Computed values

LDA predicts that Mg2Zr2Zn (I4/mmm) has a V/N of 19 A^3/atom.
r2SCAN gives orthorhombic BaAu2TiTe4 (I222, no. 23) an enthalpy of formation of -0.8 eV atom⁻¹.